[PBE+D3(BJ)] SnSSe in P6_3mc, no. 186, (0001) in-plane biaxial strain of -1.5% (remark: without LO-TO splitting): highest zone-center phonon = 328 cm-1
[rev-vdW-DF2] Si2SeCTe5 in P3m1, at 4 GPa (remark: doubtful: the cell's symmetry or starting geometry may have kept it from a lower structure): change in volume = -9.652 %
[DFT-PBE] HfSi3C4 in P3m1: lattice constant a = 3.211 Å, lattice constant c = 10.66 Å, density = 5.422 g/cm³, mean distance to the nearest neighbour = 1.929 Å, shortest distance from C to its first shell of neighbours = 1.862 Å, longest distance from C to its first shell of neighbours = 2.076 Å
[DFT-PBE] Hf3ZrO8 in P-4m2 (remark: doubtful: it includes the strain energy of another functional's geometry): formation energy = -3.41 eV/atom